Q: What does PBEsol give for the orthorhombic Mo₂C(001) surface (space group Pnnm) (10.5 Å thick layer)?
A: The work function is 4.42 eV.
Experiment gives Mo2C (phase not stated) a work function of 4.74 eV.

Task: estimate the HSE06 result for Pb substituting for In (next to 2 P and 2 Sb) in In5P2AsSb2 (space group I-4m2) (1 in 25) (remark: doubtful).
Answer: substitution energy 1.42 eV

Task: estimate the HSE06 result for Ti at the vanadium position (Ti_V) in tetragonal VLiN₂ (space group I4̄2d) (1-in-10 replacement).
Answer: net spin moment of the cell 1 μB and largest spin moment on one atom 0.082 μB

Q: What does BEEF-vdW give for Ca2Pd6Ga (space group C2/m)?
A: The volume is 19.1 Å³ per atom.

Task: estimate the r2SCAN result for the tetragonal Ga₄NAs₂Sb(100) surface (space group I4̄2m) (5.5 Å thick layer).
Answer: surface energy 0.94 J/m²

Q: What does mBEEF give for Au at the Pd position (AuPd) (site 2 of 3) in tetragonal Pd₃Ca₄Sb₈ (space group P4̄m2) (1-in-6 replacement) (remark: doubtful: it includes the strain energy of another functional's geometry)?
A: The substitution energy is 0.66 eV.

Task: estimate the PBEsol result for a neutral Tl-on-S antisite in RbTlS (space group C2/m) (36-atom cell) (remark: doubtful: it relaxed to a cell whose proportions differ from the given one's by over 8%).
Answer: net spin moment of the cell 1 μB and largest spin moment on one atom 0.134 μB

Q: What does r2SCAN give for the tetragonal La₅SiTe₄(001) surface (space group I4/m) (12.7 Å thick layer)?
A: The calculated band gap is 0.00 eV.

Task: estimate the HSE06 result for Ca3InGa (space group Cmcm) (remark: doubtful: it includes the strain energy of another functional's geometry).
Answer: formation energy -0.37 eV per atom

Task: estimate the optPBE-vdW result for the (110) surface of TaPd5Al4 (space group P4/mmm) (6.3 Å film) (remark: doubtful: it includes the strain energy of another functional's geometry).
Answer: surface energy 1.40 J/m²

Q: What does PBEsol give for the orthorhombic In₂IrO₆(001) surface (space group Pnnm) (17.4 Å thick layer)?
A: The surface energy is 1.33 J/m².

Task: estimate the PET-OMAD-S (machine-learned potential) result for Pt2AuCu5 (space group I4/mmm).
Answer: elastic constant C44 85.01 GPa, Poisson's ratio (Hill average) 0.354, longitudinal speed of sound in a polycrystal 4.163 km/s, transverse speed of sound in a polycrystal 1.978 km/s and elastic Debye temperature 281.3 K

Task: estimate the r2SCAN result for a neutral Sc vacancy (site 3 of 3) in Sc5SiS5 (space group C2/m) (44-atom cell).
Answer: density of states within about 0.4 eV of the Fermi level 0.146 states/eV per atom

Task: estimate the GAM result for O substituting for N (next to 1 Y and 5 Zr) in YZr2N3 (space group I4/mmm) (1 in 15).
Answer: density of states within about 0.4 eV of the Fermi level 0.266 states/eV per atom

Task: estimate the r2SCAN+rVV10 result for Ga at the Ge position (GaGe) (9-fold site) in tetragonal Ta₁₀Ge₅Si (space group I422) (20% Ga doping).
Answer: density of states within about 0.4 eV of the Fermi level 0.281 states/eV per atom

Task: estimate the r2SCAN result for the orthorhombic VO₂(110) surface (space group Cmcm) (9.3 Å thick layer).
Answer: surface energy 1.15 J/m²

Task: estimate the PBEsol result for I at the Te position (ITe) in orthorhombic Y₂Se₂Te (space group Immm) (1-in-7 replacement).
Answer: calculated widest gap near the Fermi level 1.215 eV and calculated gap between filled and empty levels 0.000 eV

Q: What does r2SCAN give for orthorhombic Zr₂Mn₂AgLiS₈ (space group Imm2) (remark: not the ground state)?
A: The mean distance from Ag to its 4 nearest neighbours is 2.476 Å.

Q: What does BEEF-vdW give for B at the C position (B_C) (site 1 of 2) in rhombohedral V₂Ti₅C₃ (space group R3̄m) (1-in-12 replacement) (remark: doubtful: the cells may differ in a second way, such as a distortion that only some of them made, so their differences needn't come from the stated change)?
A: The density of states within about 0.4 eV of the Fermi level is 0.859 states/eV per atom.

Task: estimate the r2SCAN result for the rhombohedral Hf₂AsP(101̄0) surface (space group R3̄m) (6.4 Å thick layer).
Answer: density of states within about 0.2 eV of the Fermi level 0.484 states/eV per atom

Q: What does PET-OMat-S (machine-learned potential) give for Br at the S position (BrS) (site 4 of 4) in orthorhombic WNbTa₂S₈ (space group Pmm2) (1-in-32 replacement) (remark: doubtful: it includes the strain energy of another functional's geometry)?
A: The substitution energy is -0.04 eV.

Task: estimate the HSE06 result for a neutral Au-on-Sn antisite (AuSn) in cubic BiSnAu (space group F4̄3m) (supercell size: 24 atoms, reference: pure elements) (remark: doubtful: it includes the strain energy of another functional's geometry).
Answer: formation energy 0.43 eV

Task: estimate the EAM (force field) result for tetragonal Cu₂AgMg (space group I4̄m2).
Answer: lowest optical phonon at the zone centre (negative if imaginary) 103.9 cm⁻¹

Task: estimate the sX-LDA result for a neutral P-on-N antisite in B2NP (space group P-4m2) (64-atom cell).
Answer: calculated widest gap near the Fermi level 1.559 eV and calculated gap between filled and empty levels 1.559 eV